compound  space group  case  method  remark  result  lab value
tetragonal Tl2HgGeSe4  I-42m  -  r2SCAN+rVV10  -  static dielectric constant 25  -
YbRhIn4  Pmma  -  the free ion's multiplets  -  free f ion's effective moment at 300 K 0.00 μB  -
cubic Sr2CoNbO6  Fm-3m  temperature: 300  DFT-PBEsol  -  lattice thermal conductivity in its best direction at 300 K by the Boltzmann equation in PBEsol 7.41 W/(m K); lattice thermal conductivity in its worst direction at 300 K by the Boltzmann equation in PBEsol 7.41 W/(m K); ratio of the best direction's lattice thermal conductivity to the worst's at 300 K by the Boltzmann equation in PBEsol 1.00; mean lattice thermal conductivity with one isotope of each element at 300 K by the Boltzmann equation in PBEsol 7.42 W/(m K); mean width of the phonons, as a share of their frequency, in PBEsol at 300 K 2.1 %; free path beyond which half of the heat is carried at 300 K by the Boltzmann equation in PBEsol 5.9 nm  -
rhombohedral Tl2SrS2  R-3m  -  hybrid DFT (HSE06)  -  computed least direct gap 2.13 eV  -
tetragonal GaAlF4  P4/mmm  -  r2SCAN+D4  -  density 3.61 g/cm³; energy above competing phases 166 meV/atom  -
cubic HoP (holmium phosphide)  Fm-3m  -  DFT (r2SCAN)  4f moments left out  magnetic moment 0.0 μB per atom  -
anticotunnite cesium selenide  -  -  a calculation of effective masses (r2SCAN on HSE06+D3's structure, without spin-orbit coupling)  -  mean hole mass 2.07 mₑ; density-of-states mass of the electrons 0.31 mₑ; electron mass in the lightest direction 0.31 mₑ; electron mass in the heaviest direction 0.35 mₑ; electrons' distance to the next band at their edge 0.22 eV; density-of-states mass of the holes 3.34 mₑ  -
monoclinic Bi2HgSe2Br4  P2_1/c  -  DFT-PBEsol  without LO-TO splitting  highest zone-center phonon 237 cm⁻¹  -
orthorhombic BiBr (bismuth monobromide)  Cmcm  -  DFT (r2SCAN)  -  magnetic moment 0.0 μB per atom  -
monoclinic VO2F (vanadium dioxyfluoride)  Pc  -  DFT (r2SCAN)  -  formation energy -2.6 eV per atom  -
orthorhombic PaWBeB  P2_12_12_1  -  DFT-PBEsol  -  lowest plasma frequency of any direction 1.81 eV; highest plasma frequency of any direction 1.93 eV; root-mean-square Fermi velocity 1.57 10⁵ m/s; resistivity times mean free path 24.4 10⁻¹⁶ Ω m²; resistivity times mean free path, along the best axis 23.7 10⁻¹⁶ Ω m²; resistivity times mean free path, along the worst axis 25.6 10⁻¹⁶ Ω m²  -
tetragonal Zn7O6Cl2  P-4m2  -  r2SCAN+rVV10  -  electron effective mass 0.33 electron masses  -
trigonal CaBe2P2  P-3m1  -  DFT (r2SCAN)  -  rise of pressure for each kelvin at fixed volume and 300 K by r2SCAN 2.60 MPa/K  -
monoclinic TlCa2SbTe4  C2/c  -  hybrid DFT (HSE06)  -  computed least direct gap 1.50 eV  -
CaGeTe2  R-3m  -  r2SCAN+rVV10  -  formation energy -0.9 eV per atom  -
alpha-bismuth oxide  -  -  r2SCAN+rVV10  -  density 9.52 g/cm³; energy above competing phases -52 meV/atom; cohesive energy 4.07 eV/atom  density = 9.4 g/cm³ (α, X-ray density), cohesive energy = 1735.6 kJ/mol (298 K, standard enthalpy of atomisation)
tetragonal Cs2NaSbSe4  I-42m  -  r2SCAN+rVV10  -  largest coupling of a longitudinal thickness vibration 7.7 %; largest longitudinal piezoelectric stress coefficient 0.35 C/m²; largest transverse coefficient e31,f of a clamped film 0.49 C/m²; largest harvesting figure e31,f²/ε 3.6 GPa; hydrostatic piezoelectric coefficient 0.0 pC/N; largest coupling of a shear thickness vibration 25.3 %  -
cubic Tl2TeBr6  Fm-3m  -  DFT (r2SCAN)  -  electronic permittivity 5.11  -
hexagonal Tl3VO4 (thallium(I) orthovanadate)  P6_3  -  r2SCAN+rVV10  -  volume 19 Å³ per atom  -
orthorhombic CuSiSe2Cl  Pmn2_1  -  r2SCAN+D4  -  computed least direct gap 0.40 eV  -
monoclinic MgMn2N2  C2/m  -  DFT (r2SCAN)  -  volume 10 Å³ per atom  -
orthorhombic LiN  Immm  -  linear response in r2SCAN  -  electron-phonon coupling λ 0.29  -
monoclinic Sc2CuGe2  C2/m  -  DFT (r2SCAN)  -  magnetic moment 0.1 μB per atom  -
fluorite-type ScH2  Fm-3m  element: Sc  r2SCAN, harmonic  -  lowest optical phonon at Γ (negative if imaginary) by r2SCAN 998 cm⁻¹; highest phonon at Γ without the LO shift by r2SCAN 1231 cm⁻¹; lowest phonon among the waves that double the cell (negative if imaginary) by r2SCAN 179 cm⁻¹; most imaginary phonon (negative, or 0 if there is none) by r2SCAN 0 cm⁻¹; top of the phonon spectrum by r2SCAN 1269 cm⁻¹; mean phonon frequency by r2SCAN 811 cm⁻¹  -
rhombohedral TlScS2  R-3m  -  hybrid DFT (HSE06)  -  computed least direct gap 2.56 eV  -
orthorhombic Mg3WN4  Fmm2  -  at 0 K, r2SCAN+rVV10  -  largest clamped Pockels coefficient r 6.34 pm/V; clamped n³r in the best direction 113.1 pm/V; largest clamped n³r over the permittivity along the field 6.54 pm/V  -
hexagonal Ti4ZnInC2  P-6m2  -  phonons alone in PBEsol, at 300 K  -  mean free path of electrons at 300 K 6.8 nm  -
tetragonal SrCu4Sn2  I4/mcm  -  DFT (r2SCAN)  -  magnetic moment 0.0 μB per atom  -
orthorhombic KBC7  Amm2  -  DFT (r2SCAN)  -  magnetic moment 0.0 μB per atom  -
Zn2SiO4  I-42d  gap: HSE06, wavelength: 589, thickness: 500  r2SCAN with independent particles and HSE06's gap, at 589 nm  -  refractive index at 589 nm, if that lies below the direct gap 1.75; birefringence at 589 nm, if that lies below the direct gap 0.015  -
tetragonal Ta2Nb  I4/mmm  -  DFT (r2SCAN)  -  density 13.96 g/cm³; cohesive energy 7.45 eV/atom; states at Fermi level 1.30 per eV per atom  -
rhombohedral CaIn2Te4  R-3m  -  hybrid DFT (HSE06)  -  computed least direct gap 0.50 eV  -